Simulation summary

LAK on r²SCAN geometries predicts that an O atom (bonded to 2 In, 1 Ga and 1 Zn; 3.32 Å from the defect) at interstitial H (charge -1; as a hydroxyl; nearest metals Zn at 2.6 Å, Zn at 2.7 Å, In at 2.7 Å, In at 2.9 Å and Zn at 3.4 Å) in amorphous form of InGaZnO4 (remark: such values missed their lab check; a learned potential made the glass; it may ionize in a larger cell; metals trap two of the electrons, and in HSE06 such forms are almost never as stable as charge +1) has a ¹⁷O QCC (C_Q) of 1.37 MHz.